Simulation summary

CsRbSiTe2Se (C2/m)
functional: r2SCAN+rVV10
DOS-weighted average of E − E_VBM over occupied Te 5s states: -9.83 eV
Te 5p PDOS per atom integrated over occupied states: 4.8
DOS-weighted average of E − E_VBM over occupied Te 5p states: -1.04 eV
Se 4p PDOS per atom integrated over occupied states: 4.6
DOS-weighted average of E − E_VBM over occupied Se 4p states: -2.73 eV

Li3CmSe3 (R-3)
functional: r²SCAN
largest sphere-integrated spin magnetic moment: 6.75 Bohr magnetons

SrCoF5 (C2/c)
functional: r2SCAN+U shifted to the HSE06 gap
index of refraction along b at a wavelength of 589 nm: 1.47
n (E ∥ c, λ = 589 nm): 1.47
RI (589 nm, ⊥ bc plane): 1.57

C30H36S4 (P-1)
functional: r2SCAN+rVV10
ΔE(VB1–VB2): 0.73 eV

Ba2LaZn (P4mm)
functional: r²SCAN
volume: 43.3 Å^3/atom

C16H18CdN12O2S2 (P-1)
functional: r2SCAN+rVV10
me*: 16.00 m_0

K3La3HfS8 (R-3m)
functional: r2SCAN+rVV10
theoretical smallest direct gap including spin–orbit coupling (SOC): 2.44 eV

Ba2EuTe3 (P-3m1)
functional: r2SCAN+rVV10
magnitude of the Eu spin magnetic moment with spin-orbit coupling: 6.87 Bohr magnetons
total spin magnetic moment with spin-orbit coupling: 6.98 μB per formula unit